According to r2SCAN meta-GGA, Pd4Se (P-42_1c, tetragonal) has a density of 10.59 g/cm³, an energy above competing phases of -7 meV/atom, a cohesive energy of 3.95 eV/atom and a states at Fermi level of 0.45 per eV per atom. As measured, it has a density of 10.74 g/cm³ (pycnometry).